Formula; Case; Theory; Remark; C_Q (e²qQ/h) of ¹⁷O [MHz]; EFG tensor asymmetry
amorphous InGaZnO4; "O atom (bonded to 2 Ga and 1 Zn; 3.49 Å from the defect) at an O vacancy holding one H (charge +1; as H on metal; the missing O was bonded to 1 In and 3 Zn; nearest metals Zn at 1.8 Å, Zn at 2.0 Å, In at 2.2 Å, Zn at 2.6 Å and Ga at 3.3 Å)"; r2SCAN; "such values missed their lab check; a learned potential made the glass"; 4.87; 0.16